r2SCAN run on Sc2FeB6 (Pbam, No. 55) finished: reflectance (450 nm) = 46 %, reflectance (550 nm) = 48 %, reflectance (633 nm) = 48 %, reflectance (650 nm) = 48 %
r2SCAN run on WRu3 (Pm-3m, No. 221) finished: reflectance (450 nm) = 66 %, reflectance (550 nm) = 67 %, reflectance (633 nm) = 67 %, reflectance (650 nm) = 67 %
r2SCAN run on Y3Ag4Al4 (Immm, No. 71) finished: reflectance (450 nm) = 36 %, reflectance (550 nm) = 47 %, reflectance (633 nm) = 55 %, reflectance (650 nm) = 57 %
r2SCAN run on Pd5BiSe (P4/mmm, No. 123) finished: reflectance (450 nm) = 54 %, reflectance (550 nm) = 57 %, reflectance (633 nm) = 57 %, reflectance (650 nm) = 58 %
r2SCAN run on Sr2PdPt2 (C2/c, No. 15) finished: reflectance (450 nm) = 43 %, reflectance (550 nm) = 46 %, reflectance (633 nm) = 47 %, reflectance (650 nm) = 47 %
r2SCAN run on Y2Pd3ZnGe4 (P-4m2, No. 115) finished: reflectance (450 nm) = 46 %, reflectance (550 nm) = 47 %, reflectance (633 nm) = 50 %, reflectance (650 nm) = 51 %
r2SCAN run on BaCaMgAu2 (I-4m2, No. 119) finished: reflectance (450 nm) = 68 %, reflectance (550 nm) = 68 %, reflectance (633 nm) = 63 %, reflectance (650 nm) = 63 %
r2SCAN run on Tl-1212 TlSr2CaCu2O7 finished: reflectance (450 nm) = 22 %, reflectance (550 nm) = 16 %, reflectance (633 nm) = 14 %, reflectance (650 nm) = 16 %
r²SCAN+rVV10 run on AgSn2GeAs4 (I-42m, No. 121) finished: reflectance (450 nm) = 38 %, reflectance (550 nm) = 42 %, reflectance (633 nm) = 39 %, reflectance (650 nm) = 39 %
r2SCAN run on MgZrIr (Pnma) finished: reflectance (450 nm) = 47 %, reflectance (550 nm) = 51 %, reflectance (633 nm) = 49 %, reflectance (650 nm) = 50 %
r2SCAN run on LaMgGa3 (Cmcm) finished: reflectance (450 nm) = 53 %, reflectance (550 nm) = 49 %, reflectance (633 nm) = 50 %, reflectance (650 nm) = 51 %
r2SCAN run on LaScRhSi2 (I-4m2, No. 119) finished: reflectance (450 nm) = 49 %, reflectance (550 nm) = 52 %, reflectance (633 nm) = 52 %, reflectance (650 nm) = 50 %